At the r²SCAN+rVV10 level, Al₂BiSb (I-42d) shows an energy of formation of -0.10 eV per atom.
At the derived from a search for surface states (r²SCAN) level, CaZrN₂ (R-3m) shows a share of the crystal's semilocal gap that the face keeps of 94 %.
According to DFT-r2SCAN, a (001) slab of alpha-trititanium pentoxide has a work function of 2.92 eV.
According to DFT-r2SCAN, lanthanum metaborate (C2/c) has a depth of the self-trapped hole's level of 1.98 eV, a hole self-trapping energy of 0.64 eV and a depth of the level of a hole self-trapped on O of 1.98 eV.
At the r²SCAN+rVV10 level, MgCl₆ (P-1) shows a net moment of 0.00 μB per atom.
At the DFT-r2SCAN level, Sc4TlAl (P-6m2) shows a largest atomic moment of 0.38 μB, a magnetisation of 0.16 T, a size of the spin polarisation at Fermi level of 75 % and a lead of parallel spins over the best other order of 11 meV per magnetic atom.
According to DFT-r2SCAN, SrTi₂O₅ (C2) has a density of 4.47 g/cm³, an energy above competing phases of 11 meV/atom and a cohesive energy of 6.57 eV/atom.
At the r²SCAN+rVV10 level, ilmenite-type zinc metastannate shows a net moment of 0.00 μB per atom.
According to DFT-r2SCAN, a (110) slab of Sr₂ZnGe₂O₇ (P-42₁m) has a surface energy of 1.09 J/m².
At the DFT-r2SCAN level, Sc₆Co₅Ru (Immm) shows a bulk modulus of 105 GPa.
At the DFT-r2SCAN level, a (11-20) slab of Ba₂₄Zr₅RuO₃₆ (P-3) shows a surface energy of 0.64 J/m².
According to DFT-r2SCAN, a (01-12) slab of Mg₇Ag₂ (P-3m1) has a surface energy of 0.83 J/m².
At the DFT-r2SCAN level, Ti₈C₂N (C2/m) shows a volume of 13.9 Å³ per atom.
At the the study of a defect in HSE06 (in r²SCAN's lattice) level, substitutional Ru on the vanadium site (Ru_V) in tetragonal lanthanum vanadate shows a defect's donor level by HSE06, below the conduction-band bottom of 2.04 eV, a defect's acceptor level by HSE06, above the valence-band top of 3.56 eV and a defect's deepest level by HSE06, from the nearer band edge of 2.04 eV.
According to the RPA on parting layers (on PBEsol's orbitals, with r²SCAN+rVV10's spacing and relaxation), CuAlP₂S₆ (C2) has an exfoliation energy by the RPA of 15.0 meV/Å².
At the DFT-r2SCAN level, Mg₃Hf₂In₃ (Pmmm) shows a volume of 21.1 Å³ per atom.
According to DFT-r2SCAN, the (101) surface of LaAu (Pnma) (slab: large) has an adsorption energy of H by r2SCAN of -0.422 eV.
According to learned potential, on a structure that it relaxed and DFT didn't, a (10-12) slab of YMgNi₂Si₂ (P-3m1) has an adsorption energy of N by a learned potential, on a structure that it relaxed and DFT didn't of -0.93 eV.
At the DFT-r2SCAN level, Tc₃Pd (P6₃/mmc) shows a density of 11.64 g/cm³, an energy above competing phases of -47 meV/atom, a cohesive energy of 5.81 eV/atom and a states at Fermi level of 0.39 per eV per atom.
At the a learned potential, on slabs that it relaxed and DFT didn't level, CuFeO3 (P-1) shows a mean surface energy of the equilibrium shape, from slabs that a learned potential relaxed and DFT didn't of 0.76 J/m², a share of the equilibrium shape on its main form of face, from slabs that a learned potential relaxed and DFT didn't of 35 %, a flatness of the equilibrium shape, from slabs that a learned potential relaxed and DFT didn't of 1.74, an elongation of the equilibrium shape, from slabs that a learned potential relaxed and DFT didn't of 1.13 and a sphericity of the equilibrium shape, from slabs that a learned potential relaxed and DFT didn't of 0.84.
According to DFT-r2SCAN, GdCo₂Si₂ (I4/mmm) has a shear modulus of 106 GPa and a Young's modulus of 257 GPa.
According to r²SCAN+U, DyMn₂O₅ (Pbam) has a density of 6.70 g/cm³ and an energy above competing phases of -50 meV/atom. In the lab, DyMn2O5 (Pbam) shows a density of 6.6 g/cm³ (X-ray).
According to r²SCANh, Ba₇SnNb₁₆O₄₈ (Fmm2) has a calculated band gap with spin-orbit coupling of 2.76 eV, a density of 5.54 g/cm³ and an energy above competing phases of 41 meV/atom.
According to DFT-PBEsol, TbTa2Os2 (I4/mmm) has an energy of formation of -0.24 eV per atom.
According to DFT-r2SCAN, Lu₂IrIn (Fm-3m) has a density of 12.84 g/cm³, an energy above competing phases of 137 meV/atom, a cohesive energy of 5.23 eV/atom and a states at Fermi level of 0.46 per eV per atom.
At the r²SCAN+rVV10 level, Sc₄Mg₃ (I4/mmm) (remark: the magnetic order is undecided) shows a largest atomic moment of 0.39 μB, a magnetisation of 0.00 T, a size of the spin polarisation at Fermi level of 0.00 % and a lead of parallel spins over the best other order of -1 meV per magnetic atom.
At the rev-vdW-DF2 level, silver subfluoride (Ag₂F) (P-3m1) shows a net moment of 0.00 μB per atom.
At the DFT-r2SCAN level, ThMg₂Pd₅ (I4/mmm) shows a bulk modulus of 124 GPa.
At the DFT-r2SCAN level, Cr3CN (Cmcm) shows an energy of formation of -0.22 eV per atom.
According to DFT-r2SCAN, BaAl₄O₇ (Pnma) (remark: without LO-TO splitting) has a top optical phonon of 974 cm⁻¹.
According to DFT-r2SCAN, Nb₃Mo (P4/mmm) has a density of 8.98 g/cm³, an energy above competing phases of 10 meV/atom, a cohesive energy of 6.30 eV/atom and a states at Fermi level of 1.01 per eV per atom.
According to a switching path (energies and Berry phases in r²SCAN), Y₂Bi₂O₇ (P2₁) has an ideal switching field of 113.7 MV/cm.